DFT (r2SCAN) gives TaMg₂La₃O₉ [P2₁/c, #14] an energy offset between the first and second valence bands of 0.00 eV. r2SCAN+rVV10 gives FrCu2BrCl2 [P21/m] an energy offset between the first and second valence bands of 0.00 eV. DFT (r2SCAN) gives AcAlP₂O₈ [C2/m, #12] an energy offset between the first and second valence bands of 0.04 eV. DFT (r2SCAN) predicts that AsIO₅ [Cc, #9] has an energy offset between the first and second valence bands of 0.45 eV. DFT (r2SCAN) gives trisilver phosphate (Ag₃PO₄) [C2/c, #15] an energy offset between the first and second valence bands of 0.34 eV. r2SCAN+rVV10 gives MoW₂Se₂S₄ [P3m1, #156] an energy offset between the first and second valence bands of 0.13 eV. DFT (r2SCAN) predicts that LiRbO [Pnma, #62] has an energy offset between the first and second valence bands of 0.00 eV. r2SCAN+rVV10 gives AgTe3I [Pmna] an energy offset between the first and second valence bands of 0.00 eV.